Computed values

Formula, Space group, System, Method, Remark, Result
chalcopyrite MgSiN2, -, "biaxial ε_∥ = -3.6%, (001) plane", PBEsol, -, strain energy E_s 15.60 meV/atom; mean in-plane stress σ_∥ (positive = tensile) -6.826 GPa
CdZrO3, R3c, under uniaxial strain of -3% in the [1-100] direction, MACE-MPA-0 (machine-learned potential), -, strain energy E_s 6.646 meV/atom; stress along the uniaxial loading direction (positive for tension) -5.208 GPa
WNiSi, Amm2, +3% shear strain between [010] and [100], CHGNet 0.3.0 (machine-learned potential), -, strain energy E_s 0.919 meV/atom; stress in shear 0.899 GPa
W3MoSe4Te4, Pmm2, "(010) biaxial strain, ε_∥ = +3%, ε_⊥ = 0", PBE+D3(BJ), doubtful, strain energy E_s 22.05 meV/atom
ordered Hf0.5Zr0.5O2, P-4m2, "biaxial ε_∥ = +2.4%, (001) plane", PET-OMat-S (machine-learned potential), -, strain energy E_s 21.59 meV/atom; mean in-plane stress σ_∥ (positive = tensile) 12.10 GPa
CuPt-ordered GaP0.5As0.5, -, "(0001) biaxial strain, ε_∥ = +2%, ε_⊥ = 0", PBEsol, -, strain energy E_s 9.286 meV/atom; mean in-plane stress σ_∥ (positive = tensile) 3.510 GPa
Be3Ti, R-3m, under uniaxial strain of +1.6% in the [11-20] direction, CHGNet 0.3.0 (machine-learned potential), -, strain energy E_s 1.074 meV/atom; stress along the uniaxial loading direction (positive for tension) 2.081 GPa
H2CdGeO4, Pm, "+1% biaxial strain in the (001) plane, other dimensions held", MACE-MPA-0 (machine-learned potential), -, strain energy E_s 1.507 meV/atom; mean in-plane stress σ_∥ (positive = tensile) 2.480 GPa
cubic perovskite CsPbF3, -, under uniaxial strain of -1% in the [111] direction, LDA, -, strain energy E_s 0.311 meV/atom; stress along the uniaxial loading direction (positive for tension) -0.277 GPa
SnPbZr2O6, Pmm2, under uniaxial strain of +1.5% in the [010] direction, LDA, doubtful: it includes the strain energy of another functional's geometry, strain energy E_s 5.720 meV/atom
InGa3Te2Se2, P3m1, "biaxial ε_∥ = -1%, (0001) plane", PET-OMat-S+D3(BJ) (machine-learned potential), -, strain energy E_s 1.479 meV/atom; mean in-plane stress σ_∥ (positive = tensile) -0.872 GPa
ordered Ge0.25Si0.75O2, C2, "biaxial ε_∥ = -2%, (100) plane", LDA, -, strain energy E_s 1.653 meV/atom; mean in-plane stress σ_∥ (positive = tensile) -0.840 GPa